DFT results

[transition-state theory on ωB97M-V//r²SCAN+rVV10] amorphous SiO2 with 4.1 OH per nm², reaction [CHO2]* + Ru(tmm)(CO)3 → [CHO2]Ru(tmm)(CO)2* + CO (Ru(tmm)(CO)3 = tricarbonyl(trimethylenemethane)ruthenium) at a full inhibitor layer of HCOOH (bound by HCOOH + OH* → CHO2* + H2O; 4.1 per nm²), 1.45 nm² cell, gas at 10 Pa (remark: not checked against measurements; an unconfirmed saddle; one patch of a glass that a learned potential made; the slab has a lower form; with estimated vibrations): log10 of the rate constant of the reaction from the adsorbed state in s⁻¹ (250 °C) = -5.0
[rev-vdW-DF2] bare Co(0001) surface, ordered monolayer of the alkyne C14H26 (R-C≡CH → RCC* + ½ H2, R = dodecyl), molecules packed at 3.81 per nm², 1 to a cell (remark: not checked against measurements): reaction energy per molecule (from the uncoated surface and the gas, negative if favourable) = -3.00 eV, reaction energy per area (from the uncoated surface and the gas, negative if favourable) = -11.4 eV/nm², work function of the uncoated surface = 5.22 eV